Calculated properties

W (space group Im-3m), Fe solute–vacancy exchange jump into a neighboring W site, jump distance 2.74 Å, fractional displacement (0.5, 0.5, 0.5) / RPBE (remark: not checked against measurements) / migration energy E_m: 0.88 eV
gas-phase dissociative ionization e⁻ + SiCl3(OMe) → SiCl2(OMe) + Cl⁺ + 2 e⁻ / B2GP-PLYP-D3(BJ)//ωB97X-D3(BJ) (remark: not checked against measurements) / thermochemical reaction threshold ΔE(0 K): 17.63 eV
hydrolytic cleavage of the indium–nitrogen bond of the InN model compound InCl2(H2O)-NH2 by H3O⁺ in aqueous acid, 1 M etchant, +3 explicit H2O, hydrolytic cleavage / ωB97M-V/C-PCM//B3LYP-D4 (remark: this method missed its lab check; the change with temperature is unreliable; the metal has fewer neighbors than in many solids, so may react far more easily than its film; the metal may hold too few waters; ωB97M-V's barriers on metals are below measured ones) / lg(k/s⁻¹) per bond from Eyring theory at 80 °C and c(etchant) = 1 mol/L: 2.2 / lg(k/s⁻¹) per bond from Eyring theory at 160 °C and c(etchant) = 1 mol/L: 4.2
Os (space group P6_3/mmc), suspended (0001)-oriented film, 4.97 nm in thickness,, 23 ML thick / RPBE on rescaled r2SCAN geometries (remark: not checked against measurements) / excess energy with respect to bulk at 0 K: 0.099 eV atom⁻¹ / effective surface energy γ_eff at 0 K (excess energy per nominal area): 2.77 J/m^2